Simulation summary

TiRhCu4 (space group F-43m) was studied in PET-OMAD-S (machine-learned potential), where its frequency of the lowest Γ-point optical mode (negative values denote imaginary frequencies) equals 86.24 cm-1.